{"compound": "calcium tin selenide Ca3Sn2Se5", "space_group": "No. 139", "system": "(114) slab", "method": "r2SCAN+rVV10", "surface energy σ [J m⁻²]": 0.6}
{"compound": "ZnAlReO3N", "space_group": "No. 115", "system": "(110) slab", "method": "r2SCAN", "surface energy σ [J m⁻²]": 1.6}
{"compound": "magnesium indium nitride Mg2In2N3", "space_group": "No. 164", "system": "(0001) slab", "method": "r2SCAN", "surface energy σ [J m⁻²]": 0.8}
{"compound": "nickel iridium oxide NiIr2O6", "space_group": "No. 150", "system": "(10-10) slab", "method": "r2SCAN", "surface energy σ [J m⁻²]": 1.6}
{"compound": "gallium silicide GaSi23", "space_group": "No. 223", "system": "(211) slab", "method": "r2SCAN", "surface energy σ [J m⁻²]": 1.0}
{"compound": "Ca2AlNbO6", "space_group": "P21/c", "system": "(100) surface", "method": "r2SCAN", "surface energy σ [J m⁻²]": 1.5}
{"compound": "Zr4Ti3Ge2C6", "space_group": "No. 194", "system": "(0001) slab", "method": "PBEsol", "surface energy σ [J m⁻²]": 1.4}
{"compound": "copper aluminum antimonide Cu24Al7Sb", "space_group": "No. 38", "system": "(120) slab", "method": "r2SCAN", "surface energy σ [J m⁻²]": 1.3}